Simulation summary

We ran HSE06 on NiAs-type CrTe [P63/mmc] and found that its maximum atom-resolved spin moment is 3.970 μB. In the lab, it shows an ordered moment of 2.45 μB (NiAs type, for Cr).
We ran PBEsol on V5B2Pb [I4/mcm] and found that its calculated density is 7.917 g/cm³, its mean NN distance is 2.221 Å, its a is 5.864 Å, its length of lattice vector c is 11.80 Å and its mean nearest-neighbour (NN) distance of lead for a coordination number of 10 is 2.731 Å.
We ran MS2 on Auᵢ× in ScAu₃ [P6₃/mmc, #194] (24 atoms per supercell) and found that its electronic DOS in a window of about ±0.4 eV centered on the Fermi energy is 0.458 states/eV per atom.
We ran PBEsol on Ta_Ge× in TaGe₂ [P3₂12, #153] (27 atoms per supercell) and found that its electronic DOS in a window of about ±0.4 eV centered on the Fermi energy is 0.355 states/eV per atom.